First-principles data

F⁻ + HfF(NH3)⁺ ion-pair channel of gas-phase HfF2(NH3) under electron impact by r2SCAN-D4//ωB97X-D3(BJ) (remark: not checked against measurements; the spin-orbit correction may lower a closed shell slightly too much) → 0 K thermochemical limit for the reaction 9.35 eV
the gas-phase dissociative ionization e⁻ + IrI → Ir⁺ + I + 2 e⁻ by PBE0-D3(BJ)//ωB97X-D3(BJ) (remark: not checked against measurements; includes a large, rough spin-orbit shift; a ground state's spin is unsure) → 0 K thermochemical limit for the reaction 11.46 eV
three-coordinated Si defect (2 × Si, 1 × O neighbors) near the interface of Si(001) with Al2O3, 0.6 Å into the Si from interface 1, the upper (001) face of Si against Al2O3, total charge 0, reaction: Si• + HCl → Si-Cl + H by LC-ωPBE (remark: one path at one site in one model; the released atom ends up bonded, not free; the products have a lower arrangement; not checked against measurements) → final-state energy relative to the isolated neutral dangling bond and gas-phase HCl 0.67 eV
OSG network (SiCOH) of composition Si27C18O45H54 with 1.5 silicon atoms per CH3 group, reaction Si-O + HF → Si-F + H-O of one molecule with one Si-O bond, attack at Si bearing 3 O and 1 C, leaving O attached to 2 Si with a bond angle of 134°, at one 1.64 Å bond selected for a low-energy product by rev-vdW-DF2 on r2SCAN+rVV10 geometries (remark: not checked against measurements; the glass is a bond-switching model) → pre-reaction complex (PRC) formation energy from the free gas molecule and the empty glass host -0.32 eV
gas-phase dissociation GaMe2(nBu)⁺ → GaMe(nBu) + CH3⁺ by ωB97M-V//ωB97X-D3(BJ) (remark: not checked against measurements) → energy change on dissociation at 0 K 5.02 eV
h-BN-like layered hexagonal ZnO (layers held flat), coherent with the wurtzite (0001) plane under +3% biaxial strain by RPA@r2SCAN on r2SCAN+rVV10 geometries (remark: not checked against measurements) → energy relative to the wurtzite film 128.4 meV per formula unit
one Hf atom on free-standing pristine monolayer 1T-HfS2 by r2SCAN+rVV10 (remark: not checked against measurements) → trans-sheet penetration energy barrier measured from the as-landed position 2.71 eV
CH3C adsorbate layer on the mixed Si–Ti termination of C54 TiSi2(131) (axis convention a < b < c), simulation cell of 1.11 nm² in the surface plane by r2SCAN+rVV10//rev-vdW-DF2 (remark: not checked against measurements; a forced packing, past saturation) → average formation energy per adsorbate at a coverage of 10.9 nm⁻², relative to gas-phase CH4 and H2 2.45 eV
Zr2Au (I4/mmm, #139), relaxed using the r2SCAN functional by HSE06 + Boltzmann transport with a constant mean free path (remark: not checked against measurements; the lattice has imaginary phonons at 295 K in one or more functionals) → three-axis-averaged transverse orbital Δρ/ρ(0) at Bℓ = 100 T nm (ℓ the mean free path) 1.0 %, three-axis-averaged transverse orbital Δρ/ρ(0) at Bℓ = 1000 T nm (ℓ the mean free path) 34 %, relative resistivity change from orbital motion in a longitudinal magnetic field, averaged over three axes at Bℓ = 100 T nm 0.70 %, relative resistivity change from orbital motion in a longitudinal magnetic field, averaged over three axes at Bℓ = 1000 T nm 17 %
Hf2Al (I4/mcm), r2SCAN structure by r2SCAN + Boltzmann transport with a constant relaxation time (remark: this method missed its lab check on Hall coefficients for a constant mean free path; so anisotropic that a polycrystal's value can lie far from the mean) → low-field Hall coefficient R0 for H ∥ a at T = 295 K 1.61 ×10⁻¹⁰ m³/C, ordinary weak-field Hall coefficient at 295 K with the field along the c axis (negative for electron-like carriers) 6.65 ×10⁻¹⁰ m³/C, directionally averaged low-field Hall coefficient R0 at T = 295 K 3.29 ×10⁻¹⁰ m³/C
Ru (P63/mmc, #194), (20-23)-oriented surface, miscut from (10-11), no reconstruction, short first interlayer spacing on the terrace, second-lowest-energy step-edge termination (PBEsol), minimum coordination number 7 at Ru by RPBE on rescaled PBEsol geometries (remark: not checked against measurements) → γ_surf 2.83 J/m2
Mn substituting for Ru at the Σ3 (112)[1-10] symmetric tilt grain boundary in CsCl-type RuAl, 4.59 solute atoms per nm² by GGA-PBEsol (remark: the solute changed the boundary's structure) → μ(Mn solute) 2.95 μB
the reaction SiClF* → SiF* + Cl* on Si-terminated MnP-type RhSi(011) (axes b < a < c) by RPBE//rev-vdW-DF2 → activation barrier relative to the adsorbed reactant 0.33 eV
the reaction MoO2Cl2* + Al* → MoO2Cl* + AlCl* on Mo(110) by RPBE//rev-vdW-DF2 (remark: the barrier may be too low, as DFT didn't follow the whole path) → ETS − EIS, with the reactants adsorbed separately as the initial state 0.76 eV
α-cristobalite SiO2(101) with a single-silanol surface concentration of 4.9 × 10¹⁴ cm⁻², reaction O-H* + GeCl4 → O-GeCl3* + HCl (first ligand exchange), periodic cell with a 1.63 nm² cross section by rev-vdW-DF2//r2SCAN+rVV10 (remark: r2SCAN+rVV10 missed its lab check on barriers; a higher saddle may lie on the way) → energy barrier relative to the adsorbed reactants 0.80 eV, TS energy relative to isolated reactants 0.40 eV, activation barrier for the reverse reaction, starting from the adsorbed products 0.71 eV, overall ΔE‡ including the desorption step (greatest rise from any state to any that follows it) 0.80 eV
gaseous Si(SH)2⁻, doublet, anion of: bis(sulfanyl)silicon by ωB97X-D3(BJ) → ZPE 0.500 eV, lowest harmonic frequency 159 cm⁻¹, harmonic wavenumber of the highest-frequency mode 2713 cm⁻¹
the reaction HI* → H* + I* on Rh(111) precovered with 6.0 I per nm², 1.01 nm² cell by rev-vdW-DF2 (remark: the saddle is mainly another motion than the bond's breaking) → I-H bond length in the transition state (breaking bond) 1.73 Å, imaginary frequency of the transition state (magnitude, rigid slab) 556 cm⁻¹, net adsorbate charge at the transition state from Bader analysis 0.06 e, ZPE(TS) − ZPE(reactant state) -0.04 eV
the gas-phase protolysis Rh(CH2CHCH2)3 + HN(CH3)2 → Rh(CH2CHCH2)2(N(CH3)2) + CH3CHCH2 by transition-state theory with Eckart tunneling on PBE0-D3(BJ)//ωB97X-D3(BJ) (remark: the same calculation in ωB97M-V missed its lab check on rates) → log₁₀ of the second-order rate constant (cm³ molecule⁻¹ s⁻¹) in the infinite-pressure limit at 100 °C -25.4, log₁₀ of the second-order rate constant (cm³ molecule⁻¹ s⁻¹) in the infinite-pressure limit at 200 °C -23.3, log₁₀ of the second-order rate constant (cm³ molecule⁻¹ s⁻¹) in the infinite-pressure limit at 300 °C -21.9, log₁₀ of the second-order rate constant (cm³ molecule⁻¹ s⁻¹) in the infinite-pressure limit at 400 °C -20.9
In-Ga-Zn oxide (amorphous, 4:2:3 metal atomic ratio), O atom (bonded to 2 In and 1 Ga; 3.39 Å from the defect) at interstitial H (charge -1; as H on metal; nearest metals In at 1.8 Å, In at 2.2 Å, Zn at 2.4 Å, In at 2.5 Å and In at 3.1 Å) by LAK on r2SCAN geometries (remark: such values missed their lab check; a learned potential made the glass; usually not the lowest form at this charge) → ¹⁷O quadrupolar coupling constant C_Q 4.09 MHz
5-layer stack of WSe2 in AbA CaC BcB CbC BcB stacking, stacking sequence read from the bottom up, capital letters denote anions by HSE06 on r2SCAN+rVV10 geometries (remark: not checked against measurements) → Ev(Γ) vs. top-surface vacuum level -5.220 eV, fraction of the VBM probability density in layer 1 from the bottom 12 %, fraction of the VBM probability density in layer 2 from the bottom 38 %, fraction of the VBM probability density in layer 3 from the bottom 32 %, fraction of the VBM probability density in layer 4 from the bottom 15 %, fraction of the VBM probability density in layer 5 from the bottom 2 %
Al (Fm-3m), Ir on Al's site at the coherent twin boundary on (111), relative to its site in the bulk by RPBE on rescaled r2SCAN geometries (VASP) (remark: not checked against measurements) → site energy ΔE in a hexagonal (ABA) stacking environment, 0.0 Å from the central plane of the planar defect 0.008 eV, E_site at d = 2.3 Å from the fault center (cubic layer) 0.172 eV, E_site at d = 4.6 Å from the fault center (cubic layer) -0.027 eV
RuSi (Pm-3m, #221), B at a vacancy trap on the Ru sublattice, B next to 2 Si and 4 Ru, host Si displaced off the lattice sites, including the vacancy's formation, B taken from α-rhombohedral B, removed Ru referred to the pure element by r²SCAN (remark: not checked against measurements) → solution energy E_sol excluding zero-point energy 4.07 eV
CuAl2 (I4/mcm, #140), Mo substituting for Cu by r²SCAN (remark: not checked against measurements) → E_sol(Mo), μ_Mo = E_bulk(Mo), μ_Cu = E_bulk(Cu) 1.36 eV
ferroelectric LiTaO3 (R3c, #161), C substituting for Ta by r²SCAN → carbon Bader net charge at a total defect charge of +3 2.33 e, carbon Bader net charge at a total defect charge of -1 2.32 e
gas-phase abstraction WH2Cp2 + CH3 → WHCp2 + CH4 by PBE0-D3(BJ)//ωB97X-D3(BJ) (remark: the same calculation in ωB97M-V missed its lab check on activation energies; strong spin-orbit coupling is left out) → doublet TS enthalpy relative to isolated reactants (T = 298 K) 1.2 kJ/mol
rutile TiO2 with 1 Ti replaced by Ge in a supercell of 8 formula units, (110) epi layer, fully strained to RuO2, sp. gr. C1m1 by r2SCAN+rVV10 (remark: not checked against measurements; for one orientation of the dopants) → average bond length at the Ti sites 1.959 Å, smallest nearest-neighbor distance around Ti 1.855 Å, effective coordination number (ECoN) of Ti 5.7, maximum atomic displacement of Ti relative to its ideal position 0.17 Å, average bond length at the Ge sites 1.918 Å, smallest nearest-neighbor distance around Ge 1.898 Å
SiGe (space group F-43m) doped with 8.7×10²⁰ cm⁻³ Ga occupying 3.7% of the Ge sublattice, ordered alloy, neutral dopants in a periodic supercell, undoped r2SCAN lattice parameters, without SOC by TASK on r2SCAN geometries (remark: not checked against measurements) → L-valley energy relative to the conduction band minimum in the undoped host 0.541 eV, change from undoped to doped in the band-edge-referenced energy of the L conduction valley 0.006 eV
wurtzite AlN with Ca on 16.7% of the cation sites and Hf on 16.7% of the cation sites, (0001) film at -3% biaxial strain, one quasi-random Al32Ca8Hf8N48 cell, single domain by r²SCAN (remark: the same calculation in r2SCAN+rVV10 missed its lab check) → effective d33 of a film clamped by its substrate, along the film normal 3.37 pm/V
amorphous In-Ga-Zn oxide (In:Ga:Zn = 1:4:1), Ga atom (with a share of the trapped electrons; neighbours O at 1.84, 1.86 and 1.92 Å; nearest metal In at 2.59 Å; 2.91 Å from the defect) at an O vacancy holding one H (charge -1; as H on metal; the missing O was bonded to 3 Ga; nearest metals Ga at 1.8 Å, Ga at 2.0 Å, Ga at 2.3 Å, In at 2.8 Å and Ga at 2.9 Å) by HSE06 on r2SCAN geometries (remark: such values missed their lab check; a learned potential made the glass; metals trap two of the electrons, and in HSE06 such forms are almost never as stable as charge +1; includes a lasting rearrangement of the glass) → nuclear quadrupole coupling constant C_Q of ⁷¹Ga -13.8 MHz, asymmetry parameter of the nuclear quadrupole interaction 0.45
wz-AlN with a cation-site Sc concentration of 8.33%, (0001) film, +3% biaxial strain, one Al44Sc4N48 SQS by DFT-LDA (remark: the same calculation in r2SCAN+rVV10 missed its lab check) → ε∞ (E ⊥ c) 4.76, ε∞,∥ 4.99
OH-terminated m-ZrO2(-111) (4.5 bridging OH nm⁻²), O atom (in C6H18N3O3Zr; bonded to C and O) of the adsorbed product of the step O-Zr(NMe2)3* + O3 → O-Zr(NMe2)2(NMeCH2-OOOH)* (earlier: Zr(NMe2)4 binds at O-H and loses NMe2 as HNMe2), surface coverage 0.75 nm⁻² by r2SCAN ΔSCF on r2SCAN+rVV10 geometries (remark: not checked against measurements; the product may have lower forms; less sure, as electrons probably drifted into a level that the hole pulls down) → O 1s binding energy minus that of O bonded to O in gaseous O3 -3.57 eV, screening contribution to the O 1s binding energy shift vs. O bonded to O in gaseous O3 -2.60 eV
thiophene adsorbed on amorphous Si3N4 with 4.3 NH2 and 4.3 NH per nm², molecular adsorption, coverage 0.86 nm⁻² by r2SCAN+rVV10 (remark: one small patch, and a learned potential made the glass; the surface is metastable, as it has a lower form) → shortest non-bonded adsorbate S to surface H distance 2.83 Å